Computed values

Crystal	Symmetry	Method	Result
Rh4Fe3Mg	Pmmm, orthorhombic	r2SCAN	field gradient Vzz (Mg) -0.28 ×10²¹ V/m²; field gradient's asymmetry (Mg) 0.71; quadrupole coupling size (Mg) 1.34 MHz; highest NQR line (Mg) 0.370 MHz
ZrYP	I4/mmm, tetragonal	r2SCAN	states at the Fermi level per eV per atom of its element (Y 4d) 0.94; states at the Fermi level per eV per atom of its element (Zr 4d) 0.81; states at the Fermi level per eV per atom of its element (P 3p) 0.075
YAg	Pm-3m	r2SCAN	plasma frequency 5.14 eV; rms Fermi velocity 6.58 ×10⁵ m/s; resistivity times mean free path 12.5 ×10⁻¹⁶ Ω m²
LiRh3Si2	P-3m1	r2SCAN	mean Bader charge (Li) 0.84 e; mean Bader charge (Rh) -0.82 e; mean Bader charge (Si) 0.81 e
PaDyPo4	Imm2, orthorhombic	r2SCAN+rVV10	plasma frequency 2.56 eV; rms Fermi velocity 6.26 ×10⁵ m/s; resistivity times mean free path 56.3 ×10⁻¹⁶ Ω m²; lowest plasma frequency 0.18 eV; highest plasma frequency 4.40 eV; resistivity times mean free path along best axis 19.9 ×10⁻¹⁶ Ω m²
cementite-type Ni3C	-	r2SCAN	nearest neighbours (Ni–C) 1.90 Å
AgScY2N	P4/mmm, tetragonal	r2SCAN	colour CIELAB (L*) 71; colour CIELAB (a*) -10; colour CIELAB (b*) 2; colour CIELAB (C*) 11
Cu3Mg	P63/mmc, hexagonal	r2SCAN	mean Bader charge (Mg) 1.59 e; mean Bader charge (Cu) -0.53 e
HfLi2K2S4	C2/m, monoclinic	r2SCAN shifted to the HSE06 gap	refractive index at long wavelengths 2.19; electronic permittivity 4.81; refractive index at 589 nm 2.33; birefringence at long wavelengths 0.130; birefringence at 589 nm 0.204; onset of direct absorption at 1 per μm 2.52 eV
Ga4Ni3	Ia-3d, cubic	r2SCAN	states at the Fermi level 0.39 per eV per atom
Al5Ir4Nb	P4/mmm, tetragonal	r2SCAN	calculated band gap 0.00 eV
AuPt2CaO6	Cmmm, orthorhombic	r2SCAN	elastic constant (C11) 311 GPa; elastic constant (C12) 146 GPa; elastic constant (C13) 136 GPa; elastic constant (C22) 276 GPa; elastic constant (C23) 167 GPa; elastic constant (C33) 247 GPa
Ga3Pt5La2	Ibam, orthorhombic	r2SCAN	unscreened plasma energy of free electrons 2.76 eV; least unscreened plasma energy over polarisations 2.55 eV; lowest plasmon 12.98 eV; plasmonic quality −ε1/ε2 at 633 nm 0.31; sunlight absorbed by an opaque piece 41 %; daylight through a 10 nm film 35 %
PuSrK2F8	I-4m2, tetragonal	r2SCAN	nearest neighbours (Pu–F) 2.28 Å; nearest neighbours (Sr–F) 2.52 Å; nearest neighbours (K–F) 2.63 Å
ScZrIrPd	F-43m	r2SCAN	absorption of a small sphere in water (400 to 700 nm) 21 μm²/μm³; absorption of a small sphere in water (700 to 1350 nm) 5.8 μm²/μm³
TiCr2FeO6	P1, triclinic	r2SCAN+U	volume 10.1 Å³ per atom